* N2 on the bare copper (100) surface, undissociated, 0.99 molecules/nm²: RPBE min. d(N–Cu), adsorbate N to surface Cu 2.07 angstrom